{"formula": "a 4-atom Bi cluster on Si(111), with one H on each top Si atom", "case": "lowest form found, unreacted with the surface", "xc": "rev-vdW-DF2", "remark": "the same calculation in r2SCAN+rVV10 missed its lab check", "cohesive energy per atom of the adsorbed cluster, including its bonding to the surface, vs. free atoms (positive = bound) [eV]": 2.35, "fragmentation energy, N → 2 + 2 atoms, both fragments adsorbed [eV]": 2.96}